First-principles data

gas-phase reaction AlH3(PMe3) → AlH3 + PMe3 by r2SCAN-D4//PBE0-D3(BJ) (remark: this method missed its lab check) -> bond dissociation enthalpy, ΔH_298 121.5 kJ/mol
gas-phase reaction WF2(OH)4 → WF(OH)4 + F by ωB97M(2)//PBE0-D3(BJ) -> bond dissociation enthalpy, ΔH_298 446.1 kJ/mol
gas-phase reaction Zr(NHiPr)(NMe2)3 → Zr(NMe2)3 + NHiPr by PBE0-D3(BJ) (remark: not checked against measurements) -> bond dissociation enthalpy, ΔH_298 380.2 kJ/mol, ΔS(298 K, 1 bar) for the reaction 190 J/(mol K)
gas-phase reaction Sr(NH2)2 → Sr(NH2) + NH2 by CCSD(T)//PBE0-D3(BJ) (remark: not checked against measurements) -> bond dissociation enthalpy, ΔH_298 303.1 kJ/mol
the gas-phase reaction SiCpCl3 → SiCl3 + Cp by r2SCAN-D4//PBE0-D3(BJ) (remark: not checked against measurements) -> bond dissociation enthalpy, ΔH_298 285.3 kJ/mol
the gas-phase reaction Sb(SiMe3)3 → Sb(SiMe3)2 + SiMe3 by ωB97M-V//PBE0-D3(BJ) -> bond dissociation enthalpy, ΔH_298 272.9 kJ/mol, Gibbs free energy of reaction at 298 K and 1 bar 212 kJ/mol, Gibbs free energy of reaction at 500 K and 1 bar 169 kJ/mol, Gibbs free energy of reaction at 700 K and 1 bar 127 kJ/mol
gas-phase reaction WCl5 → WCl4 + Cl by PBE0-D3(BJ) (remark: spin-orbit coupling is treated only roughly) -> bond dissociation enthalpy, ΔH_298 268.1 kJ/mol, ΔS(298 K, 1 bar) for the reaction 138 J/(mol K)
gas-phase reaction Si2H6 → SiH3 + SiH3 by ωB97M(2)//PBE0-D3(BJ) -> bond dissociation enthalpy, ΔH_298 321.1 kJ/mol
gas-phase reaction Cr(CO)5(OH2) → Cr(CO)5 + H2O by ωB97M(2)//PBE0-D3(BJ) (remark: this method missed its lab check; a structure keeps a stray imaginary mode) -> bond dissociation enthalpy, ΔH_298 83.6 kJ/mol
gas-phase reaction Co(C2Me2)(CO)2(NO) → Co(CO)2(NO) + butyne, C2Me2: 2-butyne, butyne: 2-butyne by r2SCAN-D4//PBE0-D3(BJ) (remark: this method missed its lab check; the functionals disagree widely; the program warned about an electronic state) -> bond dissociation enthalpy, ΔH_298 126.2 kJ/mol
the gas-phase reaction TaF2(OH)3 → TaF(OH)3 + F by CCSD(T)//PBE0-D3(BJ) -> bond dissociation enthalpy, ΔH_298 599.0 kJ/mol
gas-phase reaction AsH2(CF3) → AsH2 + CF3 by PBE0-D3(BJ) -> bond dissociation enthalpy, ΔH_298 253.8 kJ/mol, ΔS(298 K, 1 bar) for the reaction 163 J/(mol K)
gas-phase reaction Pb(OiPr)4 → Pb(OiPr)3 + OiPr by ωB97M(2)//PBE0-D3(BJ) (remark: not checked against measurements) -> bond dissociation enthalpy, ΔH_298 215.6 kJ/mol
gas-phase reaction PCl2(NHtBu) → PCl2 + NHtBu by CCSD(T)//PBE0-D3(BJ) (remark: not checked against measurements) -> bond dissociation enthalpy, ΔH_298 321.3 kJ/mol
gas-phase reaction ZrCp2F2 → ZrCp2F + F by PBE0-D3(BJ) (remark: not checked against measurements) -> bond dissociation enthalpy, ΔH_298 561.6 kJ/mol, ΔS(298 K, 1 bar) for the reaction 155 J/(mol K)
gas-phase reaction Ta(NMe2)2 → Ta(NMe2) + NMe2 by r2SCAN-D4//PBE0-D3(BJ) (remark: not checked against measurements) -> bond dissociation enthalpy, ΔH_298 380.7 kJ/mol